gaseous Zr(NMe2)3(O2CH)⁺, doublet, cation of: tris(dimethylamido)(formato)zirconium | ωB97X-D3(BJ) | shortest central atom–ligand distance d(Zr–N): 1.979 Å | longest centre–ligand distance r_max(Zr–N): 2.273 Å | shortest central atom–ligand distance d(Zr–O): 2.209 Å | longest centre–ligand distance r_max(Zr–O): 2.220 Å | smallest ∠(N–Zr–N): 95 ° | largest nitrogen–zirconium–nitrogen bond angle: 117 °